Computed values

Within DFT-PBEsol, the Co_Pd defect (site 4 of 4) in Fe₂Pd₉Bi (P4/mmm) (1 out of 18) is found to have a DOS within ~0.4 eV of EF of 0.844 states/eV per atom, an electron spin polarization in an energy window around EF of -40.79 %, a total magnetization of the cell of 19.21 μ_B and a maximum local spin moment of 3.375 μ_B.
Within DFT-PBEsol, the Fe_Cu defect in Heusler CeCu₂In (1 out of 16) is found to have a cell parameter a of 6.628 angstrom, an average distance from the impurity site to the 8 nearest atoms of 2.859 angstrom and a ΔV_atom/V_atom of -0.249 %.
Sr₂Na₄SeS₃ (Cm) was studied in BEEF-vdW, where its heat of formation equals -1.57 eV atom⁻¹.
Pb substituting for Ag (site 2 of 4) in AgAl (Fmm2) (1 in 12) was studied in HISS, where its DOS within ~0.4 eV of EF equals 0.314 states/eV per atom.
Sc₅RhPd₄ (P4/mmm) was studied in DFT-PBEsol, where its bulk modulus equals 130 GPa.
Within DFT-PBEsol, Mg6Pd5Sn (Immm) is found to have a DOS within ~0.4 eV of EF of 0.335 states/eV per atom, a Voigt–Reuss–Hill shear modulus of 34.43 GPa, a VRH Young's modulus of 91.94 GPa, a Voigt-Reuss-Hill Poisson ratio ν_VRH of 0.335, a longitudinal wave velocity of the polycrystalline aggregate of 4.561 km/s and a transverse wave speed cT in a polycrystalline solid of 2.271 km/s.
Se substituting for V in WV2O6 (P42/mnm) (1 in 8) was studied in vdW-DF-cx, where its DOS within ~0.4 eV of EF equals 0.465 states/eV per atom, its electron spin polarization in an energy window around EF equals 62.26 %, its total magnetization of the cell equals 14.3 μ_B and its maximum local spin moment equals 1.817 μ_B.
The Al_Ga⁰ defect in Zr₂Pd₂Cu₂GaAl (P4̄m2) (32-atom supercell) was studied in DFT-HSE06, where its DOS within ~0.4 eV of EF equals 0.307 states/eV per atom.
Within DFT-r2SCAN, a (100) slab of K₂PtSb₂ (Cmcm) (6.9 Å thick) is found to have a surface energy of 0.14 J m⁻².
A (010) slab of Ca₂PtAu (Amm2) (7.8 Å thick) was studied in PET-OMat-S (machine-learned potential), where its surface energy equals 0.75 J m⁻².
The V_Ir⁰ defect in TaIrCo₄ (F4̄3m) (supercell size: 24 atoms, reference: pure elements) was studied in DFT (LDA) (remark: doubtful: it includes the strain energy of another functional's geometry), where its formation enthalpy equals 3.35 eV.
LaPd₂Zn₂ (Fmmm) was studied in MACE-MPA-0 (machine-learned potential), where its bulk modulus equals 77 GPa.
Within DFT-PBEsol, the Hg_Zn defect in Sc₃Cu₂Zn₃ (P6̄2m) (1 out of 9) is found to have a DOS within ~0.4 eV of EF of 0.793 states/eV per atom.
Within rVV10, a sheet of InTe (R-3m) (1 layer) is found to have a hole effective mass mh* harmonically averaged over directions of 3.123 m_0.
Y₂ScGaN₄ (C2/m) was studied in DFT-r2SCAN, where its computed width of the largest electronic gap close to EF equals 0.984 eV and its computed HOMO-LUMO gap equals 0.984 eV.
Within r2SCAN+D3(BJ), InAlGa₂P₃Sb (Pm) (remark: doubtful: it includes the strain energy of another functional's geometry) is found to have a ΔE_mix vs. Pm InGa₃P₃Sb and Pm InAl₃P₃Sb of -14.65 meV per atom.
Vanadium on the Ta site in beta-Li₃TaO₄ (1 out of 4) was studied in vdW-DF (remark: doubtful: it includes the strain energy of another functional's geometry), where its substitution energy equals 1.87 eV.
HgTl₄S₂ (P1̄) was studied in GAM, where its computed width of the largest electronic gap close to EF equals 0.914 eV and its computed HOMO-LUMO gap equals 0.914 eV.
The Pb_Al defect (site 2 of 3) in Al₃P₂As (Cmc2₁) (1 out of 36) was studied in DFT-HSE06, where its substitution energy equals 2.79 eV.
CaPb₂SnS₄ (P2/m) was studied in DFT-r2SCAN, where its hole effective mass mh* harmonically averaged over directions equals 0.090 m_0, its Voigt–Reuss–Hill shear modulus equals 33.17 GPa, its VRH Young's modulus equals 83.73 GPa, its Voigt-Reuss-Hill Poisson ratio ν_VRH equals 0.262, its longitudinal wave velocity of the polycrystalline aggregate equals 4.234 km/s and its transverse wave speed cT in a polycrystalline solid equals 2.405 km/s.
Within PBEsol+DMFT, MnFe₂Ga (Immm) is found to have a maximum dynamically screened moment of a d shell in the paramagnetic state of 2.858 μ_B and an instantaneous d-shell moment (maximum over sites) of 3.205 μ_B.
Within DFT-PBEsol, the V_Ti⁰ defect (site 1 of 3) in Ti₅Co₆Cu (C2/m) (24-atom supercell) is found to have a DOS within ~0.4 eV of EF of 0.720 states/eV per atom.
Pd substituting for Cu (site 3 of 3) in TiCu3Zn4 (P4/mmm) (1 in 12) was studied in DFT-HSE06, where its DOS within ~0.4 eV of EF equals 0.416 states/eV per atom.
V substituting for Si in chalcopyrite ZnSiAs2 (I-42d) (1 in 8) was studied in CAM-B3LYP, where its computed HOMO-LUMO gap equals 3.470 eV, its total magnetization of the cell equals 1 μ_B and its maximum local spin moment equals 1.284 μ_B.